Computed values

At the r2SCAN+rVV10 level, monoclinic AlNbMoO7 (P2/c, no. 13) shows a magnetic moment per atom of 0.00 Bohr magnetons per atom.
According to DFT-r2SCAN, cubic Mn4Be (Pm-3m, no. 221) has a magnetic moment per atom of 1.07 Bohr magnetons per atom.
According to DFT-r2SCAN, triclinic RuCu3Si3 (P1, no. 1) has a magnetic moment per atom of 0.00 Bohr magnetons per atom.
According to DFT-r2SCAN, BaLaO2 (P-3m1) (remark: the magnetic order is undecided) has a magnetic moment per atom of 0.00 Bohr magnetons per atom.